[r2SCAN+rVV10//rev-vdW-DF2] elementary step *BO → *B + *O on Mo(321) (remark: the same calculation in rev-vdW-DF2 missed its lab check): forward barrier E_a,fwd, referenced to the adsorbed reactant = 0.89 eV
[r2SCAN ΔSCF on r2SCAN+rVV10 geometries] pristine aluminum (111) substrate, N atom (in C2H6N; bonded to 2 C, and to Al of the surface) of the adsorbed product of the step Hf(NMe2)4 → Hf(NMe2)3* + NMe2*, surface coverage 0.91 nm⁻² (remark: its lab check passed, but had no case like this; the product may have lower forms): binding energy of the N 1s photoemission line (zero at the Fermi level, calibrated using one measured line) = 397.63 eV
[optB88-vdW on rev-vdW-DF2 geometries] bare Cu2O(111), ordered monolayer of the alcohol C8H18O (R-OH → RO* + H*, R = octyl, H* on a surface anion), 4.84 molecules per nm², 3 per cell (remark: not checked against measurements; a non-stoichiometric surface may be more stable; not every molecule is bonded to the surface; protons moved, so the layer isn't quite the equation's product; includes a rearrangement of the surface): energy of reaction per attached molecule starting from the unfunctionalised substrate and the gas (negative if downhill) = -1.99 eV
[r2SCAN meta-GGA] H interstitial in amorphous In-Zn-O (In:Zn = 5:1), averaged across sites (remark: a learned potential made the glass; not checked against measurements; the RPA puts such levels lower in energy; some of its traps are shallow in r2SCAN, and may ionise in a larger cell): transition level (-/+) below E_c = -1.28 eV, thermodynamic transition level ε(+1/-1) measured downwards from the CBM, after any downhill hop in each charge state = -1.30 eV